Computed values

## alpha-Al2O3 (R-3c), La on Al's site next to a vacancy of O, in its lowest form at each charge
DFT (r2SCAN) results
remark: not checked against measurements
double donor level (+/2+) above Ev: 3.37 eV
rate of change with pressure of ET − EV for the (+2/+1) level: -10 meV/GPa
pressure coefficient of EC − ε(+2/+1): 60 meV/GPa

## α-quartz SiO2 (P3_221), vacancy–Ge defect pair (VSi–GeSi), energetically preferred configuration in each charge state
DD-r²SCAN results
remark: depends on the cell's size; not checked against measurements
acceptor level (-/0) above Ev: 5.05 eV
rate of change with pressure of ET − EV for the (0/-1) level: -249 meV/GPa
pressure coefficient of EC − ε(0/-1): 378 meV/GPa

## c-Si, Si–Bi defect pair (Si_i–Bi_Si), energetically preferred configuration in each charge state
DFT (r2SCAN) results
donor level (0/+) above Ev: 0.43 eV
rate of change with pressure of ET − EV for the (+1/0) level: 9 meV/GPa
pressure coefficient of EC − ε(+1/0): -26 meV/GPa